Simulation summary

According to PET-OMAD-S (machine-learned potential), LaSc2Al3N6 (#156) (remark: without LO-TO splitting) has a highest Γ-point phonon frequency of 695 cm⁻¹.
At the MACE-MPA-0 (machine-learned potential) level, Sc5C3N (#186) (+3% shear deformation between [0001] and [1-100]) (remark: without LO-TO splitting) shows a highest Γ-point phonon frequency of 575 cm⁻¹.